{"compound": "CuAuThTe₃", "space_group": "No. 63", "method": "r2SCAN+rVV10", "cell volume per atom [Å³/atom]": 26.6}
{"compound": "SrNi₉P₅", "space_group": "No. 194", "method": "r2SCAN meta-GGA", "cell volume per atom [Å³/atom]": 12.9}
{"compound": "Na₂Ga₃N₃", "space_group": "No. 156", "method": "r2SCAN meta-GGA", "cell volume per atom [Å³/atom]": 15.3}
{"compound": "AuInBi", "space_group": "F-43m", "method": "r2SCAN meta-GGA", "cell volume per atom [Å³/atom]": 26.6}